Computed values

Within ωB97M-V/SMD//B3LYP-D4 with 12 explicit outer waters, the aqueous equilibrium [Bi(C2H3O2)(H2O)6]²⁺ ⇌ [Bi(C2H3O2)(OH)(H2O)4]⁺ + H2O + H⁺ (ligand, in any protonation state: acetate) (remark: this method missed its lab check; the method's mean absolute error on like measurements is 1.6 log units; a structure keeps a stray imaginary mode) is found to have a pKa at 25 °C of 2.3 and a standard Gibbs energy of reaction at 25 °C of 13.3 kJ/mol.